First-principles data

Task: estimate the ωB97M-V//ωB97X-D3(BJ) result for the gas-phase dissociation SnCl3Br → SnCl3 + Br (remark: not checked against measurements).
Answer: bond dissociation energy at 0 K 2.95 eV

Task: estimate the GGA-PBEsol result for a MIM capacitor stack with an amorphous Ta2O5 dielectric, TiN(001) electrodes and 5.2 added O atoms per nm² (interface ID: 1) (remark: one small model of the interface; the same calculation in HSE06 failed its lab check on electron barriers).
Answer: hole barrier from the Fermi level to the oxide's VBM 2.30 eV

Task: estimate the r2SCAN ΔSCF on HSE06 geometries result for a C atom (bonded to 4 Si at 1.79 to 1.86 Å; 2.7 Å from the defect's centre; 1.6 Å into the 4H-SiC from the interface at the Si face (0001) of 4H-SiC) at interstitial H (charge 0; spin moment 1 μB; 0.6 Å into the amorphous SiO2 from the interface at the Si face (0001) of 4H-SiC) in a stack of SiO2 on the polar faces of 4H-SiC (remark: atoms' shifts narrowly missed their lab check; one small model of the interface; the mean of any spin-split line).
Answer: core-level C 1s binding-energy shift (relative to the same atom without the defect) 0.64 eV

Q: What does ωB97M-V without VV10//ωB97X-D3(BJ) give for gaseous Hf(SH)4 (name: tetrakis(sulfanyl)hafnium) (remark: not checked against measurements)?
A: The mean static electronic polarizability is 19.1 Å³.

Task: estimate the ωB97M-V/SMD//B3LYP-D4 result for the process HF + SiH2(OH)(SiH2OH) → SiH2F(OH) + SiH3(OH) in the aqueous phase (in pure water, 1 M undissociated molecules, continuum solvation only) (remark: checked against only a few measurements; the continuum hydrates HF too weakly).
Answer: Gibbs energy of reaction at 25 °C -162.4 kJ/mol and electronic energy of reaction -156.7 kJ/mol

Q: What does r2SCAN + transition-state theory with r2SCAN vibrations give for substitutional Al on the Mo sublattice paired with a single Mo vacancy in Al8Mo3 in No. 12 (beta = 101°) (remark: this method missed its lab check on diffusion in compounds; a lower path may exist; uses lower magnetic states in which it wasn't relaxed; the path runs obliquely to this direction; an unusually large prefactor, for which the harmonic approximation is untested)?
A: The log10 of the defect's own diffusion coefficient in cm²/s at 300 °C (along c) is -49.7.

Task: estimate the RPBE result for interstitial C at the 52.2° Σ75 asymmetric GB in bcc W with (3 -4 0)/(2 -11 10) planes (MLIP stability rank 17/135 (rank 1 most stable), solute coverage 0.66 atoms/nm²) (remark: not checked against measurements).
Answer: segregation energy from its most stable site in bulk W (negative if bound) -2.12 eV

Task: estimate the r²SCAN result for an O atom (bonded to 1 In and 3 Zn; 2.51 Å from the defect) at an O vacancy holding one H (charge -1; as H on metal; the missing O was bonded to 1 In and 3 Zn; nearest metals In at 1.4 Å, Zn at 1.8 Å, Zn at 2.1 Å, Zn at 2.7 Å and Zn at 3.3 Å) in a-InZnO (In:Zn = 1:3) (remark: such values missed their lab check; a learned potential made the glass; it may ionize in a larger cell; metals trap two of the electrons, and in HSE06 such forms are almost never as stable as charge +1).
Answer: quadrupole coupling C_Q of ¹⁷O -1.24 MHz and field-gradient asymmetry η 0.33

Task: estimate the ωB97M-V//ωB97X-D3(BJ) result for the gas-phase dissociative ionization e⁻ + AlHF2 → AlHF + F⁺ + 2 e⁻ (remark: not checked against measurements).
Answer: thermochemical threshold energy at 0 K 24.22 eV

Q: What does r2SCAN ΔSCF give for the carbon self-interstitial adjacent to a boron dopant on a carbon site in 4H-silicon carbide (4H polytype, charge -1, on the C site with 4 Si at 1.89 Å, atom: B with 1 C at 1.45 Å and 2 Si at 1.88 to 1.89 Å, part of the defect) (remark: such values missed their lab check, which had only other elements)?
A: The core-level B 1s binding-energy shift (relative to B on Si's site at charge -1) is -2.25 eV, the initial-state part of the B 1s shift (relative to B on Si's site at charge -1) is -2.11 eV and the final-state (screening) part of the B 1s shift (relative to B on Si's site at charge -1) is -0.14 eV.

Task: estimate the DD-RSH-CAM result for a ruthenium dopant on an aluminum site in wurtzite aluminum nitride in No. 186.
Answer: distance from the Ru atom to its nearest neighbour, N (charge 0) 2.01 Å, displacement of the Ru atom from the lattice site (charge 0) 0.18 Å, distance from the Ru atom to its nearest neighbour, N (charge -1) 2.13 Å, displacement of the Ru atom from the lattice site (charge -1) 0.05 Å, distance from the Ru atom to its nearest neighbour, N (charge -2) 2.20 Å and displacement of the Ru atom from the lattice site (charge -2) 0.20 Å

Q: What does r²SCAN give for interstitial fluorine in amorphous indium gallium zinc oxide (In:Ga:Zn = 10:1:1) (charge -1, as a fluoride ion, with F bonded to In at 2.20 Å, Ga at 2.22 Å, In at 2.25 Å, In at 2.47 Å) (remark: a learned potential made the glass)?
A: The highest harmonic wavenumber of the defect's atoms, with the host held is 362 cm-1 and the Bader charge of that F is -0.81 e.

Q: What does HSE give for near-interfacial H_i defect in an a-HfO2/a-In3GaZn2O8 stack (depth of 7.0 Å in amorphous In3GaZn2O8 from interface 2, 1 O neighbor(s) in charge state +1, 2 In neighbor(s) in charge state -1) (remark: one site in one model; one charge is only metastable; the glass itself may hold the carrier; its depth differs with its charge; this method missed its lab check)?
A: The transition level above valence band of amorphous In3GaZn2O8 (+1/-1) is 3.15 eV, the transition level below conduction band of amorphous In3GaZn2O8 (+1/-1) is -0.88 eV, the transition level above valence band of amorphous HfO2 (+1/-1) is 3.39 eV and the transition level below conduction band of amorphous HfO2 (+1/-1) is 2.16 eV.

Q: What does HSE give for N on O's site next to N on O's site in monoclinic HfO2 in P21/c (charge +2, spin 1, on the O site with 3 Hf at a mean 2.08 Å and the O site with 3 Hf at a mean 2.08 Å, about C1 symmetry, nucleus: N with 1 N at 1.27 Å and 2 Hf at 2.22 to 2.26 Å, part of the defect and with the most spin)?
A: The isotropic ¹⁴N hyperfine coupling a is 13.7 MHz, the axial ¹⁴N hyperfine coupling b (A∥ = a + 2b) is -11.6 MHz, the net spin on the atom (in its Voronoi cell) is 0.863 electrons, the net s spin on the atom (in its PAW sphere) is 0.020 electrons and the net p spin on the atom (in its PAW sphere) is 0.551 electrons.

Task: estimate the DFT-LDA result for Y-doped ferroelectric HfO2 (Pca21, 12.5% cation substitution, 3.12% of O sites vacant for charge compensation) with dopants filling adjacent (001) cation planes one after another (unstrained Hf28Y4O62 supercell) (remark: not checked against measurements; a more distorted form of the stress-free polar phase is lower).
Answer: calculated band gap (counting any defect levels) 3.45 eV

Task: estimate the r2SCAN+rVV10 result for a shorted PbTiO3-based FeCAP (P4mm phase, (001) orientation) with Ag(001) electrodes (17 cation planes thick, ending in TiO2, fcc Ag strained to fit the film, abrupt single-domain model, at the interface that the polarization points toward) (remark: not checked against measurements; the electrode is strained by up to 5.0%).
Answer: distance from the film's outermost cations to the electrode's first plane 2.54 Å, buckling of the electrode's first plane 0.00 Å, Bader charge of the nearer half of the electrode 0.21 e/nm², mean Bader charge of the film's outermost O -1.23 e and greatest height of the film's O beyond its outermost cations 0.02 Å